Calculated properties

| Crystal | Functional | Remark | m<sub>e</sub>* [m0] |
|---|---|---|---|
| gamma-TeO<sub>2</sub> | rVV10 | doubtful: it relaxed to a cell whose proportions differ from the given one's by over 8% | 0.64 |